First-principles data

According to transition-state theory on r2SCAN+rVV10, the reaction O-H* + AlMe3 → O-AlMe2* + CH4 (AlMe3 = trimethylaluminium) at a full inhibitor layer of bis(dimethylamino)dimethylsilane (bound by SiMe2(NMe2)2 + H* → SiC4H12N* + C2H7N; 1.8 per nm²) on amorphous Al2O3 with 7.2 OH per nm² (1.11 nm² cell, gas at 10 Pa) (remark: not checked against measurements; one patch of a glass that a learned potential made; the slab has a lower form; with estimated vibrations) has a log10 of the net turnover frequency in s⁻¹ at 150 °C, neglecting competing reactions of 0.2, a log10 of the net turnover frequency in s⁻¹ at 250 °C, neglecting competing reactions of 2.5 and a log10 of the net turnover frequency in s⁻¹ at 350 °C, neglecting competing reactions of 2.4.
According to transition-state theory on r2SCAN+rVV10, the reaction HfCp(NMe2)3 → C11H22HfN3* + H* (by C-H scission; HfCp(NMe2)3 = (cyclopentadienyl)tris(dimethylamido)hafnium) at a full inhibitor layer of pyridine (bound by pyridine → C5H4N* + ½ H2; 4.7 per nm²), less one molecule per cell, on bare tungsten(110) (cell footprint 1.48 nm², gas pressure set to 10 Pa) (remark: not checked against measurements; a product has no bond to the surface, and might desorb; assumes that the H is carried off; the inhibitors move aside, over an unknown barrier; with estimated vibrations) has a log10 of the net turnover frequency in s⁻¹ at 150 °C, neglecting competing reactions of -8.6, a log10 of the net turnover frequency in s⁻¹ at 250 °C, neglecting competing reactions of -8.3 and a log10 of the net turnover frequency in s⁻¹ at 350 °C, neglecting competing reactions of -8.1.